DFT results

HSE06-D3(BJ) on r2SCAN+rVV10 geometries gives one H2O molecule on free-standing monolayer h-BN with a triangular nine-atom hole (six B and three N) whose 9 rim atoms each carry one H (remark: r2SCAN+rVV10 missed its lab check on the few such cases measured; the top lies outside the opening, and another way may avoid it; partly strain, at r2SCAN+rVV10's lattice constant) a barrier to pass through the sheet from its deepest physisorption well of 0.19 eV and an overall permeation barrier measured from the well inside the opening of 0.189 eV.